Calculated properties

Q: What does hybrid DFT (HSE06) give for a neutral Pd vacancy (site 1 of 3) in Y2Pd4ZnSi3 (P-4m2) (30-atom cell)?
A: The density of states within about 0.4 eV of the Fermi level is 0.401 states/eV per atom.

Task: estimate the hybrid DFT (HSE06) result for monoclinic Al4Ca5 (C2/m, No. 12).
Answer: density of states within about 0.4 eV of the Fermi level 0.544 states/eV per atom